Simulation summary

Si (elemental silicon), point defect Be_{Si}, net spin moment: 0 μB for charge 0, 1 μB for charge -1; DFT-HSE06 (remark: the spin is unsure; other motions may carry the capture; depends on the cell's size; such barriers missed their lab check, and real ones can be far lower); Marcus capture barrier (hole capture at charge -1): 0.05 eV
monoclinic hafnium dioxide, point defect N_{i}, net spin moment: 1 μB for charge +2, 0 μB for charge +1; DD-r2SCAN (remark: other motions may carry the capture; such barriers missed their lab check, and real ones can be far lower); Marcus capture barrier (electron capture at charge +2): 0.53 eV
α-quartz silicon(IV) oxide (P3_221), (v_{Si} + v_{O}) complex, N↑ − N↓ equivalent to 0 μB at q = +2 and 1 μB at q = +1, higher-lying local minimum at q = +2; DFT-r2SCAN (remark: a lower electronic state was found; it has rearranged away from the named sites; one charge is never the lowest (negative U); an unsure charge correction; other motions may carry the capture; the carrier changes its orbital on the way; one vibration describes it poorly; less sure for a partly filled level; one charge would lose its carrier to a band; from an extrapolated curve; such barriers missed their lab check, and real ones can be far lower); Marcus capture barrier (electron capture at charge +2): 0.81 eV